Calculated properties

LDA run on GeVCSn (R3m) finished: mean density of states in a window of roughly ±0.2 eV centred on E_F = 0.604 states/eV per atom, avg. Fermi velocity v_F = 5.060 10⁵ m/s
GFN1-xTB (tight binding) run on 3R-NbS2 (R3m), +1.5% shear strain between [0001] and [11-20] finished: mean density of states in a window of roughly ±0.2 eV centred on E_F = 1.401 states/eV per atom, avg. Fermi velocity v_F = 1.164 10⁵ m/s, strain energy per atom = -0.195 meV/atom, σ_shear = -0.221 GPa
PBEsol run on L10 FeNi (P4/mmm) finished: mean density of states in a window of roughly ±0.2 eV centred on E_F = 0.626 states/eV per atom, avg. Fermi velocity v_F = 4.536 10⁵ m/s, spin polarization near the Fermi level = -27.58 %, max. atomic spin moment m_s = 2.530 μB; vs experiment: Fe0.5Ni0.5 (alloy, Fm-3m): ordered moment 2.6 μB (for Fe, neutron diffraction and magnetometry)
optB86b-vdW run on VTaC2 (R-3m), +0.5% biaxial strain in the (0001) plane finished: mean density of states in a window of roughly ±0.2 eV centred on E_F = 0.432 states/eV per atom, avg. Fermi velocity v_F = 4.701 10⁵ m/s
PBE run on WC-type TaC (P-6m2) finished: mean density of states in a window of roughly ±0.2 eV centred on E_F = 0.839 states/eV per atom, avg. Fermi velocity v_F = 3.634 10⁵ m/s
PBE run on SiGe (P63/mmc) finished: mean density of states in a window of roughly ±0.2 eV centred on E_F = 0.368 states/eV per atom, avg. Fermi velocity v_F = 11.33 10⁵ m/s, ΔE relative to Cm = 329.1 meV/atom, Voigt–Reuss–Hill shear modulus = 25.77 GPa, Young's modulus (Voigt–Reuss–Hill average) = 68.98 GPa
vdW-DF-C09 run on InSbTe3 (R3m) (remark: doubtful) finished: mean density of states in a window of roughly ±0.2 eV centred on E_F = 0.173 states/eV per atom
RPBE run on RuNiCu (I4mm, No. 107) finished: mean density of states in a window of roughly ±0.2 eV centred on E_F = 1.284 states/eV per atom, avg. Fermi velocity v_F = 2.716 10⁵ m/s
LAK run on In3Ga2N4As (Imm2, No. 44) finished: mean density of states in a window of roughly ±0.2 eV centred on E_F = 0.080 states/eV per atom
LDA run on ScBN2 (Pmmn, No. 59) finished: mean density of states in a window of roughly ±0.2 eV centred on E_F = 0.162 states/eV per atom
PBE+SOC run on Ni2In3 (P-3m1, No. 164), external pressure of 16 GPa finished: mean density of states in a window of roughly ±0.2 eV centred on E_F = 0.294 states/eV per atom
PBE run on hcp Zn (P63/mmc) finished: mean density of states in a window of roughly ±0.2 eV centred on E_F = 0.259 states/eV per atom, avg. Fermi velocity v_F = 10.94 10⁵ m/s